PBEsol+SOC predicts that Cu3PtNi2 (space group No. 156) has a magnetic moment of 0.1 Bohr magnetons per atom.
DFT-LDA predicts that Sc3MnPb2 (space group P-3m1) has a magnetic moment of 0.3 Bohr magnetons per atom.
WC gives TiNbCoSi2 (space group No. 119) (at 7.5 GPa) a magnetic moment of 0.3 Bohr magnetons per atom.
DFT (PBEsol) predicts that CuCrO2 (space group No. 63) (at 1.5 GPa) has a magnetic moment of 0.0 Bohr magnetons per atom.